Calculations on antipolar orthorhombic (Pbca) ZrO2 with Y on 6.25% of the cation sites and compensating vacancies on 1.56% of the O sites, with the dopants filling adjacent cation planes in turn, normal to the polar phase's c axis (Zr30Y2O63 periodic cell, no epitaxial constraint, relaxed lattice) with r2SCAN+rVV10 yield a CN_eff(Y) of 5.9, an average bond length of Y of 2.233 Å, a CN_eff(Zr) of 6.8, an average bond length of Zr of 2.149 Å, a CN_eff(O) of 3.4 and an average bond length of O of 2.151 Å. Calculations on tetragonal (P42/nmc) Hf0.5Zr0.5O2 with Y on 6.25% of the cation sites and compensating vacancies on 1.56% of the O sites (clamped to the polar phase's (111) plane at -3% biaxial strain, in its own lowest orientation, one quasi-random Hf15Zr15Y2O63 cell) with r2SCAN+rVV10 (remark: the tetragonal cell is distorted, and is tetragonal only on average) yield a CN_eff(Y) of 7.1, an average bond length of Y of 2.298 Å, a CN_eff(Hf) of 6.4, an average bond length of Hf of 2.116 Å, a CN_eff(Zr) of 6.3 and an average bond length of Zr of 2.128 Å.